RPBE//r2SCAN+rVV10 run on Si(100)-(2×1), with one Cl on each dimer atom, etch step Cl2(g) → Cl (held as an anion, near the surface but with no covalent bond to it) + Cl (on a further Si and a further Si), with the surface's Si-Si parted (the first reaction of Cl2 near the Si-Si back bond of (*Si)SiCl3; once the site has reacted with 2 Cl2; Ge in place of one of the site's Si neighbours), 1.18 nm² cell (remark: not checked against measurements; includes the strain of a crowded layer) finished: adsorption energy before reaction (negative if bound) = 0.14 eV, reaction energy (from the separated reactants to the product) = 1.45 eV
r²SCAN run on Hf0.25Zr0.75O2 with the monoclinic P21/c structure and 6.25% cationic substitution by Ce, zero stress, one Zr23Hf7Ce2O64 special quasirandom structure (SQS) finished: shortest edge of the pseudocubic cell = 5.174 Å, middle edge of the pseudocubic cell = 5.233 Å, longest edge of the pseudocubic cell = 5.351 Å
r2SCAN+rVV10 run on Sc-doped, O-deficient Pca2_1 Hf0.5Zr0.5O2 with Sc on 6.25% of cation sites and O vacancies on 1.56% (charge-compensating) plus 3.12% (uncompensated) of the O sites, zero stress, one Hf15Zr15Sc2O61 special quasirandom structure (SQS) finished: volume per cation site = 33.38 Å³, mean polar displacement of the anions from their fluorite sites = 0.278 Å
PBE0-D3(BJ)//ωB97X-D3(BJ) run on reaction CH2FI(g) → CHFI(g) + H(g) (remark: not checked against measurements) finished: bond dissociation energy at 0 K = 4.03 eV
harmonic transition-state theory on RPBE//rev-vdW-DF2 run on the reaction CH3NH2* → CH2NH2* + H* on Si-terminated NiSi2(111) finished: log10 of the forward rate constant in s⁻¹ (200 °C) = -6.7, log10 of the forward rate constant in s⁻¹ (300 °C) = -3.2, log10 of the forward rate constant in s⁻¹ (400 °C) = -0.7, log10 of the backward rate constant in s⁻¹ (300 °C, per site at unit coverages) = -1.8, log10 of the reaction probability per collision from the gas (300 °C) = -16.1
ωB97M-V//r2SCAN+rVV10 run on a-Si3N4 with 4.3 NH2/nm² and 4.3 NH/nm², reaction [C5H7O2]* + Ru(chd)(CO)3 → [C5H7O2]Ru(chd)(CO)2* + CO (Ru(chd)(CO)3 = tricarbonyl(1,3-cyclohexadiene)ruthenium) at a full inhibitor layer of acetylacetone (enol) (bound by Hacac + NH2* → C5H7O2* + NH3; 3.4 per nm²), less one molecule per cell,, 1.16 nm² supercell (remark: not checked against measurements; its edge-sharing tetrahedra may be unusually reactive; one patch of a glass that a learned potential made; the slab has a lower form) finished: reaction energy (from the separated reactants to the adsorbed products) = 0.55 eV
r2SCAN+rVV10 run on a-Si2N2O (NH2: 1.7 nm⁻², OH: 3.4 nm⁻², NH: 3.4 nm⁻²), reaction O-H* + BCl3 → O-BCl2* + HCl, 1.18 nm² supercell (remark: this method missed its lab check on barriers; a lower path may exist; a proton moves first, over the path's highest saddle; its edge-sharing tetrahedra may be unusually reactive; one patch of a glass that a learned potential made; the slab has a lower form) finished: transition-state energy (relative to the separated reactants, after a proton's move) = -1.33 eV, transition-state energy of a proton's move on adsorption (relative to the separated reactants) = -0.89 eV
r2SCAN-D4//ωB97X-D3(BJ) run on the gas-phase dissociation AlCl3(AsH3) → AlCl2(AsH3) + Cl (remark: not checked against measurements) finished: bond dissociation energy at 0 K = 5.05 eV